crystal, space group, functional, mean atomic volume [Å³ per atom]
CoVO2(OH)2, "P2_1, No. 4", r2SCAN+rVV10, 8.1
MnTiN2, "P2/c, No. 13", DFT (r2SCAN), 10.0